Simulation summary

Task: estimate the RPA@r2SCAN result for TiTa2Mo (#225).
Answer: energy relative to the Immm structure 17.82 meV/atom

Q: What does RPA@r2SCAN give for Pb2SnS3 (#71) (initial space group Imm2) (remark: doubtful: it includes the strain energy of another functional's geometry)?
A: The energy relative to the Immm structure is 0.11 meV/atom.